DFT results

[optB88-vdW] AuZn2 in Immm, No. 71 (remark: doubtful: it relaxed to a cell whose proportions differ from the given one's by over 8%): E_f = -0.2 eV per atom
[SCAN+rVV10] HfSnPtS6 in P-31c, No. 163: E_f = -0.9 eV per atom